* IrPd₃Ge₂Si₂ in P4mm, No. 99: PET-OMat-S (machine-learned potential) ΔH_f -0.44 eV atom⁻¹
* Ti₂Te in P6₃/mmc, No. 194: DFT (PBEsol) V/N 19.4 A^3/atom
* Zn₃Sn₄GeO₈ in Pm, No. 6, at p = 3 GPa: hybrid DFT (HSE06) calculated minimum direct band gap 1.215 eV
* LaInCu2Te4 in P2/m, on the lattice of YInCu2Te4: hybrid DFT (HSE06) calculated electronic band gap 0.50 eV
* ZrRu₃N₄ in Cmmm, No. 65, at p = 3 GPa: TPSS calculated electronic band gap 0.00 eV
* Lu₂FeGaC in P4/mmm, No. 123: DFT (PBEsol) (remark: without LO-TO splitting) maximum zone-center phonon frequency (no LO-TO splitting) 780 cm⁻¹
* TiSn₂S₄Se₂ in Cm, No. 8, constrained to the ZrSn₂S₄Se₂ lattice: HSE06+D3 mean NN distance 2.527 Å, mean distance d_avg of the 6 nearest atoms from the Ti site 2.500 Å
* fergusonite lutetium orthotantalate in C2/c, No. 15, +1% equibiaxial strain in (100): DFT (r2SCAN) (remark: doubtful) electron effective mass m* 1.48 m0
* Ta₂SnS₄Se₂ in P3m1, No. 156, -1.2% equibiaxial strain in (0001): vdW-DF-cx electronic density of states near the Fermi level (within about 0.2 eV) 0.702 states/eV per atom
* HfCo₄Ge₆ in I-42m, No. 121, +0.5% axial strain in the [110] direction: MACE-MPA-0 (machine-learned potential) V/N 14.8 A^3/atom
* CoRuCu₁₀ in Pm, No. 6: HSEsol electronic density of states near the Fermi level (within about 0.4 eV) 0.311 states/eV per atom, degree of spin polarisation around E_F -19.29 %
* Ti5Mo4Co in P4/mmm: MACE-MPA-0 (machine-learned potential) ΔH_f -0.13 eV atom⁻¹
* Ti₄CoNiAl₅ in Pm, No. 6, -2% equibiaxial strain in (010): EAM (force field) (remark: doubtful: it relaxed to a cell whose proportions differ from the given one's by over 8%) strain energy E_s 5.071 meV/atom, average in-plane stress (tensile positive) -2.539 GPa
* BaCaSeTe in Cm, No. 8: hybrid DFT (HSE06) calculated electronic band gap 2.40 eV
* Y₃TiO in Pm-3m, No. 221, constrained to the Y₃ZrO lattice: DFT (r2SCAN) electronic density of states near the Fermi level (within about 0.2 eV) 0.829 states/eV per atom, degree of spin polarisation around E_F -21.49 %, Hill-averaged shear modulus G_H 40.52 GPa, VRH Young's modulus 102.1 GPa, second-order elastic constant C11 101.0 GPa, second-order elastic constant C12 55.72 GPa
* HfZr₂SiC₄ in P3m1, No. 156: AM05 (remark: doubtful: it includes the strain energy of another functional's geometry) ΔH_f -0.14 eV atom⁻¹